First-principles data

Within r²SCAN, an O atom (bonded to 3 In and 1 Zn; 3.71 Å from the defect) at an O vacancy holding one H (charge -1; as H on metal; the missing O was bonded to 1 In, 1 Ga and 1 Zn; nearest metals In at 2.0 Å, Zn at 2.0 Å, Ga at 2.0 Å, Ga at 3.0 Å and Zn at 3.7 Å) in amorphous InGaZnO4 of low density (4.75 g/cm³) (remark: not checked against measurements; a learned potential made the glass; it may ionize in a larger cell; metals trap two of the electrons, and in HSE06 such forms are almost never as stable as charge +1; without the cell's charged background, about 0.2 eV higher per unit of positive charge; with the core hole its sign may differ) is found to have an initial-state chemical shift of the O 1s binding energy from its mean in the defect-free film of -0.39 eV and an initial-state oxygen 1s core-electron binding energy minus that of the same atom without the defect of -0.38 eV.